* sapphire (Al₂O₃), Au dopant on an Al site (Au_{Al}), net spin 2 μB at charge 0 and 1 μB at charge -1: HSE mass-weighted displacement ΔQ between the charge states (0/-1) 2.84 amu^½ Å, largest displacement of an atom between the charge states (0/-1) 0.17 Å
* GaN [No. 186], Li_Ga at an a-type edge threading dislocation, Burgers vector 1/3⟨11-20⟩, line along [0001], glide plane (1-100), core structure: 8 ring, one defect per 10.4 Å of line: r²SCAN (remark: this method missed its lab check in Si; the clean core has a lower form, which was corrected for) binding energy to the dislocation (positive if they attract, Fermi level 0.5 eV above the valence band) 2.22 eV, binding energy to the dislocation (positive if they attract, Fermi level 2.03 eV above the valence band) 1.49 eV
* HfSiO₄ [No. 141], N–N defect pair (N_{O}–N_{O}), charge -1, spin 1/2, about C1 symmetry, nucleus: Hf with 7 O at 2.10 to 2.34 Å and 1 N at 2.19 Å, 4.74 Å from the atom with the most spin: r2SCAN on HSE06 geometries (remark: this charge is never the stable one) net spin on the atom (in its Voronoi cell) 0.011 electrons
* initially clean Pd(111) after adsorption of 3.8 F atoms per nm², reaction HF(g) → F(surface) + 1/2 H2(g), 0.79 nm² cell: RPBE//r2SCAN+rVV10 (remark: r2SCAN+rVV10 missed its lab check; its electronic state is in doubt; r2SCAN+rVV10's magnetism here may be an artefact) mean reaction energy (from zero up to this coverage) 0.92 eV
* antipolar orthorhombic (Pbca) Hf0.5Zr0.5O2 with uncompensated vacancies on 3.12% of the O sites, clamped to the polar phase's (001) plane at -2% biaxial strain, in its own lowest orientation, one quasi-random Hf16Zr16O62 cell: r2SCAN+rVV10 (remark: not checked against measurements) energy relative to the polar Pca21 film -45.1 meV per formula unit
* beta-Ga2O3 [C2/m], Ca on Ga's site next to Ti on Ga's site, charge +1, spin 1/2, on the Ga site with 6 O at a mean 2.00 Å and the Ga site with 6 O at a mean 2.00 Å, about C1 symmetry, nucleus: Ca with 6 O at 2.14 to 2.30 Å, part of the defect, 2.3 Å from the atom with the most spin: r2SCAN on HSE06 geometries (remark: the isotropic part lacks core polarization) isotropic ⁴³Ca hyperfine coupling a 2.79 MHz, axial ⁴³Ca hyperfine coupling b (A∥ = a + 2b) -0.30 MHz
* 4H-SiC [No. 186], pair made of a P dopant on a Si site and a vanadium dopant on a Si site, 4H polytype, charge +1, C1 symmetry: PBEsol at r2SCAN's lattice mean distance from P to 4 C neighbours (for the defect's P) 1.813 Å
* a-InGaZnO (In:Ga:Zn = 1:3:6), O atom (neighbours Ga at 1.81 Å (which has 4 O), Zn at 1.92 Å (4 O), Zn at 1.97 Å (4 O)), defect-free, quenched sample 8: r²SCAN (remark: not checked against measurements; a learned potential made the glass) initial-state O 1s binding-energy shift (relative to its element's mean in the defect-free film) -0.24 eV
* reaction MoH2(EtCp)2* → MoH2(cyclo[C(CH2CH2)CHCHCHCH])(EtCp)* + H* on Mo(110) precovered with 9.1 NH per nm², 1.75 nm² cell: RPBE//rev-vdW-DF2 (remark: the layer has a lower arrangement that the search missed; the program warned about an electronic state; the layer rearranges into a higher form than its reference, and a lower one may exist) energy of the transition state relative to the gas-phase reactant 2.51 eV, energy of the transition state less that on the clean surface, both relative to the gas 3.66 eV
* hexagonal La₂O₃ [No. 164], interstitial B (Bᵢ) diffusion, path: the lowest for long-range travel within one plane, charge -1: r²SCAN (remark: a change of spin could lower the barrier; a rival form or path lies close; the supercell may bias an open shell's anisotropy; not checked against measurements) migration barrier at a hydrostatic volume change of -1.5% 1.419 eV, migration barrier at a hydrostatic volume change of +1.5% 1.707 eV, migration barrier at -2% biaxial strain in the (001) plane 1.573 eV, migration barrier at +2% biaxial strain in the (001) plane 1.561 eV, migration barrier at -1% strain under uniaxial stress along [100] in the most favourable orientation 1.542 eV, migration barrier at +1% strain under uniaxial stress along [100] in the most favourable orientation 1.529 eV
* the reaction Sc(Me-amd)Cp2* → Sc(cyclo[CCHCHCHCH])(Me-amd)(Cp)* + H* on Al/Sc-terminated Al3Sc(111) precovered with 2.0 Me-amd per nm², 2.03 nm² cell, Me-amd: N,N'-dimethylacetamidinate: harmonic transition-state theory on RPBE//rev-vdW-DF2 (remark: may be too fast, as any rise to the separated fragments isn't counted) log10 of the reaction probability per collision from the gas (300 °C, if the layer doesn't block it) -27.9
* MgZn₃Se₄ [No. 215], Ti interstitial defect (Tiᵢ), an ordered alloy: r2SCAN with HSE06 band edges (remark: a lower state may be missing; a further charge may be stable) lowest stable charge 0.00 e
* V-substituted SiGe (F-43m, 3.12% V occupancy on the Si site, 7.3×10²⁰ cm⁻³), ordered alloy, periodic array of neutral dopants, at the undoped r2SCAN lattice, no spin-orbit coupling: LAK on r2SCAN geometries (remark: not checked against measurements) number of free holes per dopant 1
* SiHCl₃* → SiCl₃* + H* step on Si-terminated TaSi₂(101̄2) at a N(CH₃)₂ precoverage of 3.9 nm⁻², 1.53 nm² cell: RPBE//rev-vdW-DF2 (remark: the barrier may be too low, as DFT didn't follow the whole path; the reactant is unbound in this method, so this means little) activation barrier from the adsorbed reactant 1.91 eV
* Zr [No. 194], Ir diffusing by the vacancy mechanism, on Zr's site, paired with a vacancy of Zr: PBEsol on r2SCAN geometries (remark: not checked against measurements) migration barrier (within the (001) plane) 1.08 eV, upper bound on the migration barrier (in all three dimensions) 1.15 eV, top of the highest hop in which the guest moves (above the lowest guest-vacancy pair) 1.08 eV, solute-vacancy binding energy (positive if they attract) 0.31 eV
* Ni atom dissolved interstitially in amorphous InGaZnO₄, mean over cells' lowest sites: r²SCAN (remark: not checked against measurements; a learned potential made the glass) transition level above valence band (+3/+2) 0.32 eV
* non-crystalline In-Ga oxide of metal composition In:Ga = 1:5, O atom (bonded to 3 Ga; 3.62 Å from the defect) at interstitial H (charge -1; as a hydroxyl; nearest metals Ga at 2.4 Å, Ga at 2.5 Å, In at 2.6 Å, Ga at 3.0 Å and Ga at 3.1 Å): LAK on r2SCAN geometries (remark: such values missed their lab check; a learned potential made the glass; metals trap two of the electrons, and in HSE06 such forms are almost never as stable as charge +1) quadrupole coupling C_Q of ¹⁷O 4.42 MHz
* clean m-HfO₂(1̄11), C atom (in C11H10Co2O5; bonded to 2 C and 2 Co) of the adsorbed product of the step CCTBA → CO* + C11H10Co2O5* (CCTBA dissociates at its Co-C bond), coverage 0.76 per nm²: r2SCAN on r2SCAN+rVV10 geometries (remark: the product may have lower forms) Bader charge of C (ground state) -0.20 e, Bader charge of C (with the core hole, counting its charge) -1.17 e, adsorbate's gain of Bader electrons with the core hole (which overstates the charge transfer) 0.18
* a-InGaZnO (In:Ga:Zn = 3:2:1), O atom (bonded to 3 In and 1 Ga; 2.71 Å from the defect) at an O vacancy with one H 6.8 Å away (charge +1; as H on metal; the missing O was bonded to 2 In, 1 Ga and 1 Zn; the metals nearest to the vacant site are Zn at 1.9 Å, In at 1.9 Å, Ga at 2.3 Å, In at 2.5 Å and In at 3.4 Å): HSE06 on r2SCAN geometries (remark: such values missed their lab check; a learned potential made the glass; includes a lasting rearrangement of the glass) quadrupole coupling C_Q of ¹⁷O -1.67 MHz
* rutile GeO₂ [No. 136], Y dopant on a Ge site (Y_{Ge}), charge 0, spin 1/2, about Cs symmetry, nucleus: Ge with 6 O at 1.83 to 1.96 Å, 1.96 Å from the atom with the most spin: HSE (remark: the isotropic part lacks core polarization) principal ⁷³Ge hyperfine value (smallest in size) 6.31 MHz, principal ⁷³Ge hyperfine value (middle in size) 6.53 MHz, principal ⁷³Ge hyperfine value (largest in size) 6.93 MHz
* Ga7AlAs8 [F-43m], Pd on Al's site, an ordered alloy: r²SCAN (remark: the spin is unsure) unpaired electrons (charge 0) 1, unpaired electrons (charge -1) 2, local moment on the Pd atom (charge 0, in its PAW sphere) 0.27 μB, local moment on the Pd atom (charge -1, in its PAW sphere) 0.60 μB
* clean (0001)-oriented ruthenium surface, one impact of a neutral 50 eV Ar atom, incident along the normal, on a line that passes 0.77 Å from Ru at the top and 1.30 Å from Ru 2.0 Å below the top, slab at 0 K, depths below the host's highest atom, negative above it: r2SCAN molecular dynamics (remark: one trajectory, not a mean) depth of the projectile (at 24.4 fs) -0.84 Å, depth of the projectile (at 31.5 fs) -0.73 Å, depth of the projectile (at 48.6 fs) -1.47 Å, depth of the projectile (at 63.4 fs) -2.54 Å, depth of the projectile (at 70.6 fs) -3.09 Å, depth of the projectile (at 85 fs) -4.17 Å
* model 2 of the amorphous SiO₂/amorphous InGaZnO₄ heterostructure, O vacancy with added F (charge +1; 1.9 Å into the amorphous InGaZnO4 from the interface; nearest its centre are F at 0.0 Å, Zn at 2.2 Å and In at 2.3 Å) in a stack: PBEsol on HSE06 geometries (remark: atoms' shifts narrowly missed their lab check; one small model of the interface) initial-state O 1s binding-energy shift caused by the defect (one atom 3.2 Å from the defect's centre) 0.04 eV, initial-state In 3d binding-energy shift caused by the defect (one atom 3.2 Å from the defect's centre) 0.16 eV
* HfZrO₄ [No. 7], Ga–Ta defect pair (Ga_{Hf}–Ta_{Hf}), polar orthorhombic phase, Hf and Zr in alternate (001) planes, charge -1, spin 1/2, about C1 symmetry, nucleus: Zr with 7 O at 2.08 to 2.29 Å, 3.39 Å from the atom with the most spin: PBEsol on HSE06 geometries (remark: hardly checked against measurements for such a metal; the isotropic part lacks core polarization) axial ⁹¹Zr hyperfine coupling b (A∥ = a + 2b) 1.14 MHz
* a shorted capacitor of wurtzite Al0.75Y0.25N (0001) between Mo(110) electrodes, 8 cation planes thick, ordered alloy with zigzag chains of the rarer cation, bcc Mo strained to fit the film, single domain: TASK on r2SCAN+rVV10 geometries (remark: the same calculation in HSE06 missed its lab check; the electrode is strained by up to 5.1%; an interface reacted) electron barrier (interface that the polarization points away from) 1.53 eV, electron barrier (interface that the polarization points toward) 2.31 eV, hole barrier (interface that the polarization points away from) 2.78 eV, hole barrier (interface that the polarization points toward) 2.01 eV
* hydroxylated monoclinic ZrO2(-111), with 4.5 bridging OH per nm², C atom (bonded to 2 H, C and S) of intact adsorbed HexSH, coverage 0.75 per nm²: r2SCAN ΔSCF on r2SCAN+rVV10 geometries (remark: its lab check passed, but had no case like this; at best metastable, as a reacted form is lower) core-level C 1s binding energy (from the vacuum level of the adsorbate-free surface, calibrated to one measured line) 290.30 eV
* threefold-coordinated N with a dangling bond (bonded to two Si and one Ga) near Si₃N₄/GaN interfaces on polar GaN faces, 1.3 Å into the amorphous Si3N4 from interface 1, the Ga face, (0001), of GaN against Si3N4: HISS (remark: one site in one model; the carrier is trapped on other atoms nearby; involves a charge at which the stack's own anions bond to each other; the same calculation in HSE06 missed its lab check) transition level above valence band of GaN (+1/0) 1.17 eV
* surface reaction SiH₃CH₃(ad) → SiH₂CH₃(ad) + H(ad) on the Si termination of tetragonal WSi₂(112) in the presence of preadsorbed Si (14.5 atoms per nm²), 1.24 nm² cell: RPBE//rev-vdW-DF2 (remark: the surface itself rearranges; the layer rearranges into a lower form than its reference; an adsorbed state may be short-lived; the search may have missed a lower arrangement of the layer) activation barrier from the adsorbed reactant 0.51 eV
* cubic BAs [No. 216], Ti interstitial defect (Tiᵢ), charge +1, 3 unpaired electrons: HSE on-site force constant of Ti (in any direction) 23.3 eV/Å²
* dried amorphous SiO2, with strained, exposed Si and 1.4 free OH per nm², reaction O-H* + SiH3(NiPr2) → O-SiH3* + HNiPr2 (first ligand exchange), 1.45 nm² cell: r2SCAN+rVV10 (remark: not checked against measurements; a more strongly bound state lies off this path; may bind too strongly, as part of the slab is held; one patch of a glass that a learned potential made; the gas binds more strongly elsewhere, from where a barrier would be higher) adsorption energy before reaction (negative if bound) -0.92 eV
* gas-phase ligand-exchange reaction AlF₃ + GeH₄ → AlHF₂ + GeH₃F: ωB97X-D3(BJ) Al-H distance (new bond in the first product) 1.56 Å, Al-H Mayer bond order (new bond in the first product) 0.97, Hirshfeld charge on the Al in the first product 0.72 e, Ge-F distance (new bond in the second product) 1.75 Å, Ge-F Mayer bond order (new bond in the second product) 0.92, Hirshfeld charge on the Ge in the second product 0.41 e
* reaction Mo(N(CH3)2)4* → Mo(CH3NCH2)(N(CH3)2)3* + H* on Si-terminated tetragonal MoSi2(112) precovered with 19.4 Mo per nm², 1.65 nm² cell: r2SCAN+rVV10//rev-vdW-DF2 (remark: the same calculation in rev-vdW-DF2 missed its lab check on clean surfaces' barriers) activation barrier from the adsorbed reactant 0.27 eV, energy of the transition state relative to the gas-phase reactant -5.42 eV